When C16H13FO2S in P-1 is calculated with r2SCAN+rVV10, the E$_{f}$ is -0.2 eV atom⁻¹. We ran DFT-r2SCAN on tetragonal Ga$_{2}$IrNi in P4/mmm and found that its E$_{f}$ is -0.4 eV atom⁻¹. When CrRhPd2 in P4/mmm is calculated with DFT-r2SCAN, the E$_{f}$ is -0.1 eV atom⁻¹. We ran r2SCAN+rVV10 on C16H18Br2N2NiO2S4 in P-1 and found that its E$_{f}$ is -0.1 eV atom⁻¹. We ran r2SCAN+U+rVV10 on monoclinic Fe$_{2}$AcI$_{8}$ in Cm and found that its E$_{f}$ is -0.8 eV atom⁻¹. We ran r2SCAN+U on orthorhombic NpRaO$_{3}$ in Imma and found that its E$_{f}$ is -3.4 eV atom⁻¹. When tetragonal MgRb$_{3}$H$_{5}$ in I4/mcm is calculated with DFT-r2SCAN, the E$_{f}$ is -0.3 eV atom⁻¹. We ran r2SCAN+rVV10 on Cs3Tl2Br7 in I4/mmm and found that its E$_{f}$ is -1.4 eV atom⁻¹. We ran DFT-r2SCAN on rhombohedral CaBa$_{2}$ in R-3m and found that its E$_{f}$ is 0.0 eV atom⁻¹. We ran r2SCAN+rVV10 on monoclinic NaKRbCl$_{3}$ in P2$_{1}$/m and found that its E$_{f}$ is -2.2 eV atom⁻¹. We ran DFT-r2SCAN on Al4(PO4)3(OH)3 in C2/c and found that its E$_{f}$ is -2.6 eV atom⁻¹. When Rb3LiNp3S8 in R-3m is calculated with r2SCAN+rVV10, the E$_{f}$ is -1.7 eV atom⁻¹. We ran DFT-r2SCAN on YMg11Rh in C2/m and found that its E$_{f}$ is -0.1 eV atom⁻¹. When tetragonal Ac$_{5}$RbSe$_{8}$ in I-4 is calculated with r2SCAN+rVV10, the E$_{f}$ is -2.3 eV atom⁻¹. We ran r2SCAN+rVV10 on orthorhombic ClO$_{2}$GeF$_{5}$ in C222$_{1}$ and found that its E$_{f}$ is -1.6 eV atom⁻¹. We ran DFT-r2SCAN on LaPt4Zn in P-6m2 and found that its E$_{f}$ is -0.9 eV atom⁻¹.